r2SCAN meta-GGA gives trigonal C₂Hf₃Sb₂Zr (P3m1, trigonal) a Sb 5s-band center vs. E_F (occupied states) of -9.99 eV, a Sb 5p orbital occupancy per atom of 3.5 and a Sb 5p-band center vs. E_F (occupied states) of -3.51 eV.